1. Ga$_{3}$PdSr$_{2}$ (space group No. 25): DFT-r2SCAN Sr 4d partial density of states at the Fermi level per eV per Sr atom 0.47, Pd 4d partial density of states at the Fermi level per eV per Pd atom 0.23, Ga 4s partial density of states at the Fermi level per eV per Ga atom 0.036, Ga 4p partial density of states at the Fermi level per eV per Ga atom 0.64
2. ZnRh$_{2}$Ba$_{3}$ (space group No. 14): DFT-r2SCAN Ba 5d partial density of states at the Fermi level per eV per Ba atom 0.31, Rh 4d partial density of states at the Fermi level per eV per Rh atom 0.24, Zn 3d partial density of states at the Fermi level per eV per Zn atom 0.009
3. Ni$_{2}$MgAs$_{2}$ (space group No. 12): DFT-r2SCAN Ni 3d partial density of states at the Fermi level per eV per Ni atom 0.56, As 4s partial density of states at the Fermi level per eV per As atom 0.037, As 4p partial density of states at the Fermi level per eV per As atom 0.34
4. AgCuCa$_{2}$ (space group No. 11): DFT-r2SCAN Ca 3d partial density of states at the Fermi level per eV per Ca atom 0.54, Cu 3d partial density of states at the Fermi level per eV per Cu atom 0.057, Ag 4d partial density of states at the Fermi level per eV per Ag atom 0.032